Calculated properties

With hybrid DFT (HSE06), we obtain for the (Na_Mg + B_Mg) complex in rock-salt magnesium monoxide (charge -1, spin 1/2, about Cs symmetry, nucleus: Mg with 6 O at 2.05 to 2.13 Å and 1 B at 2.53 Å, 2.53 Å from the atom with the most spin, mean of 2 alike) an e²qQ/h for ²⁵Mg of -1.63 MHz, a η of 0.76, a spin-up minus spin-down electron count in the atom's Voronoi cell of 0.007 electrons, a s contribution to the site's PAW-sphere spin magnetisation of 0.002 electrons and a d-orbital spin population in the atom's PAW sphere of 0.001 electrons.
Calculations on C on O's site next to Mg on Al's site in α-Al2O3 [R-3c] (charge -1, spin 1, about C1 symmetry, nucleus: Mg with 5 O at 1.93 to 2.17 Å and 1 C at 2.20 Å, part of the defect, 2.2 Å from the atom with the most spin) with PBEsol on HSE06 geometries yield an e²qQ/h for ²⁵Mg of 4.94 MHz and a spin-up minus spin-down electron count in the atom's Voronoi cell of 0.056 electrons.